INT2 for cleavage of the Si-Ge bond of the SiGe model cluster Si(GeH₃)(OH)₂-GeH₃ by F⁻ in aqueous solution, 1 further explicit water, etchant at 1 mol/L, associative path; at this point: with the bond broken and a new group on the center by B3LYP-D4/C-PCM → Si-Ge distance (bond to the leaving group) 4.084 Å, Si-F distance (new bond) 1.624 Å, angle between the new bond and the bond to the leaving group 154 degrees